Benchmark for La2NiO4 (Fmmm)

Density: calculated: PBEsol 7.322 g/cm³; r2SCAN 7.098 g/cm³; PBE 7.01 g/cm³ | experiment: 7.02 g/cm³ (powder, 298 K, from literature cell parameters, X-ray density)